Calculated properties

Q: What does r2SCAN+rVV10 give for MoO2Cl2 adsorbed on a full inhibitor layer of aniline (bound by aniline + OH* → C6H6N* + H2O; 4.9 per nm²) on (0001) facet of wurtzite-type ZnO bearing 5.6 bridging hydroxyl (OH) groups per square nanometer (surface cell area 1.44 nm²) (remark: the polar slab has an unscreened field)?
A: The shortest molybdenum–hydrogen distance, from the molecule to an inhibitor is 3.03 Å, the z(Mo, precursor) − z(top heavy atom, undisturbed layer) is 2.4 Å and the Bader charge of the adsorbate is -0.04 e.